Simulation summary

## the gas-phase dissociative electron attachment e⁻ + SiCl2(OH) → SiCl(OH) + Cl⁻
ωB97M-V//ωB97X-D3(BJ) results
remark: not checked against measurements
minimum energy thermochemically required for the reaction at 0 K: -1.02 eV